compound, method, ΔEv (film relative to the substrate) [eV], ΔEc (film relative to the substrate) [eV]
P-3m1 BaMg2As2(10-11) on I-42d CuInSe2(101), r2SCAN+rVV10 with HSE06 band edges, 0.783, 1.62
tetragonal PdS (100)/tetragonal AgInSe₂ (101) heterointerface, r2SCAN+rVV10 with HSE06 band edges, -0.295, -0.297
P63/mmc MoS2(0001) on I-43m Li3NbO4(110), r2SCAN+rVV10 with HSE06 band edges, 1.52, -2.51
cubic Li₃NbO₄ (110)/TiO₂ (101) (P4₂/mnm) heterointerface, r2SCAN+rVV10 with HSE06 band edges, -0.631, 1.48